Calculated properties

formula & space group & system & method & remark & result \\
\hline
Cu substituting for Co at the coincidence interface of B20 CoSi(001) with Ta-terminated WC-type TaN(0001) & - & one solute atom per 1.54 nm², matched at 8:21 surface cells, rotated by 0°, TaN strained by -0.5% and -1.5% & RPBE & not checked against measurements; an idealized interface, with no sites tried inside the TaN; the interface was relaxed in a higher electronic state & energy of the solute at its most stable segregation site minus that on a substitutional site in bulk CoSi -0.58 eV \\
inverse spinel Zn$_{2}$SnO$_{4}$ & P4$_{1}$22 & substitutional Ta impurity at the Zn site, lattice site of multiplicity 4 and Wyckoff letter a, bonded to 6 O, bond lengths averaging 2.13 Å & r2SCAN with HSE06 band edges + a polaron self-interaction correction & a lower state may be missing; an unsure finite-size correction & E$_{ZPL}$ (hole capture, initial charge +2) 2.60 eV; structural relaxation energy after a defect of charge +2 captures a hole 0.75 eV; mean phonon energy E$_{ph}$ for capture of a hole by the +2 charge state 70 meV; S (Huang–Rhys, lower bound) for h⁺ capture at q = +2 10.6; classical barrier ΔE$_{b}$ for non-radiative hole capture in the +2 charge state 1.15 eV; full width at half maximum of the emission band at 300 K for hole capture at charge +2 0.58 eV \\
bare Ag(111) & - & ordered monolayer of the carboxylic acid C7HF5O2 (R-COOH → RCOO* + ½ H2, R = pentafluorophenyl), 2.78 molecules per nm², 1 per cell & BEEF-vdW on rev-vdW-DF2 geometries & not checked against measurements & ΔE$_{rxn}$ per molecule (vs uncoated surface + gas, negative if favourable) -0.44 eV; work function Φ of the uncoated substrate 4.65 eV \\
thermal ALD of cobalt on Co(0001) with Co$_{2}$(CO)$_{8}$ as the precursor, followed by O$_{2}$ and then CH$_{3}$OH & - & doses: 10 Pa for 2 s then 100 Pa for 10 s then 100 Pa for 10 s, with 5 s purges & a mean-field microkinetic model on rev-vdW-DF2 (worse than guessing on published processes) & this model missed its lab check; may miss an oxide, with no Hubbard U; the model has no sink for the precursor's carbon, so any that stays limits growth; saturation is unsure, as dense layers rebuild the surface; rests on which adsorbates are assumed to crowd each other; the film may be impure & ALD window lower temperature limit, 50–400 °C scan 50 °C \\
fluorinated monoclinic HfO2(-111), with 18.3 F per nm² & - & surface Hf atom (bonded to 4 F and 4 O; 2.3 Å below the adsorbate-free surface's top heavy atom; one of 4 alike) beside intact adsorbed NMe3, coverage 0.76 per nm² & r2SCAN ΔSCF on r2SCAN+rVV10 geometries & its lab check passed, but had no case like this; the surface is metastable, as it has a lower form; a bond of the surface opens; less sure for a transition metal in a compound & Hf 4f7/2 core-level shift with respect to the substrate line 1.00 eV; initial-state contribution to the Hf 4f7/2 core-level shift relative to the substrate peak 0.66 eV; final-state (screening) contribution to the Hf 4f7/2 binding energy shift from the substrate line 0.34 eV \\
AbbA BaaB In$_{2}$SSe homobilayer of GaSe-type layers, sequence Se-In-In-S / S-In-In-Se from the bottom up & - & stacking sequence read from the bottom up, capital letters denote anions & optB86b-vdW & not checked against measurements & interlayer shear mode (SM) frequency for rigid layers 14.2 cm⁻¹; interlayer breathing mode frequency in the rigid-layer approximation 26.3 cm⁻¹ \\
As1 Ga1 & F$\bar{4}$3m & substitutional B on the Ga site at the Ga core of the undissociated 60° dislocation, Burgers vector 1/2⟨110⟩, line along ⟨110⟩, glide plane (111), core structure: glide set, with a 5/7 ring and a single period, one defect per 16.0 Å of line & r²SCAN & this method missed its lab check in Si & binding energy to the dislocation in charge state 0 (positive = attractive) 0.75 eV \\
BH2 adsorbed on Rh(111) precovered with 1.3 hfac per nm² & - & 1.57 nm² cell, hfac: hexafluoroacetylacetonate & RPBE//rev-vdW-DF2 & the same calculation in rev-vdW-DF2 missed its lab check on clean surfaces & formation energy with BH$_{3}$(g) and H$_{2}$(g) as reference states -1.74 eV \\